First-principles data

Compound  Symmetry  Case  Theory  Remark  Substitution energy [eV]
SnSiO4  C2221  F_O center (site 1 of 2), sublattice concentration 1/16  DFT (r2SCAN)  doubtful: it includes the strain energy of another functional's geometry  0.1
NbMoS2Se2  P-6m2  In_Nb center, sublattice concentration 1/4  RPBE  doubtful: it includes the strain energy of another functional's geometry  3.9
Sn3S2Se4  P3m1  Hf_Sn center (site 3 of 3), sublattice concentration 1/12  DFT (PBE)  doubtful: it includes the strain energy of another functional's geometry  -2.8
In2Fe2CSe  P4mm  Cl_Se center, sublattice concentration 1/4  PET-OMat-S (machine-learned potential)  -  0.7
Mg4GeSnO8  P3m1  Ag_Mg center (site 2 of 2), sublattice concentration 1/8  MACE-MPA-0+D3(BJ) (machine-learned potential)  -  6.0
Sn2Si3GeN8  Pm  In_Sn center (site 1 of 2), sublattice concentration 1/4  DFT (r2SCAN)  -  1.6
LiSc2Ga2  P4/mbm  Hf_Sc center, sublattice concentration 1/12  SevenNet-0 (machine-learned potential)  doubtful: it relaxed to a cell whose proportions differ from the given one's by over 8%  0.3
rutile VO2  P42/mnm  Sb substituting for V, 1 in 8  DFT (PBEsol)  doubtful  3.2